Calculated properties

* Ga$_{2}$IrLa$_{5}$ (010) surface (Pbam, No. 55), 6.0-Å-thick slab: DFT-r2SCAN work function 2.60 eV